DFT results

When Cu3Si2B2 [R-3, rhombohedral] (non-spin-polarized) is calculated with r²SCAN, the formation energy is 0.2 eV/atom.
We ran r²SCAN on RhMn2Ti [P4/mmm, tetragonal] and found that its formation energy is -0.4 eV/atom.
When Ru2Cu2O5 [P2_1, monoclinic] is calculated with r²SCAN, the formation energy is -0.9 eV/atom.
We ran r²SCAN on Os3WZr3Si2 [P-62m, hexagonal] and found that its formation energy is -0.6 eV/atom.
We ran r²SCAN on CuSc2O3(TeO3) [P21/c] and found that its formation energy is -2.4 eV/atom.
When MoSnO5 [Cc, monoclinic] is calculated with r2SCAN+rVV10, the formation energy is -1.9 eV/atom.
We ran r²SCAN on Ga3TiSi2 [Pmma, orthorhombic] and found that its formation energy is -0.2 eV/atom.
When MnAl2 [C2/c] (no spin) is calculated with r²SCAN, the formation energy is 0.0 eV/atom.
When Mn3Te2Cl4 [Pnnm, orthorhombic] is calculated with HSE06+D3, the formation energy is -1.3 eV/atom.
We ran r²SCAN on WZrNiN4 [P1, triclinic] and found that its formation energy is -0.7 eV/atom.
When VSc2ON2 [P2_1/m, monoclinic] (non-spin-polarized) is calculated with r²SCAN, the formation energy is -2.3 eV/atom.
When Pr2Cd6O10 [C2/m, monoclinic] is calculated with r²SCAN, the formation energy is -1.8 eV/atom.
When RhGa2CuS5 [P2_1/m, monoclinic] is calculated with r²SCAN, the formation energy is -0.7 eV/atom.
We ran r²SCAN on NbO5As [P4/n, tetragonal] and found that its formation energy is -2.1 eV/atom.
We ran r2SCAN+rVV10 on Cu6Y5LuGe6 [P3m1, trigonal] (non-spin-polarized) and found that its formation energy is -0.8 eV/atom.
We ran r²SCAN on Ag2BaTe2O8 [C2, monoclinic] and found that its formation energy is -1.2 eV/atom.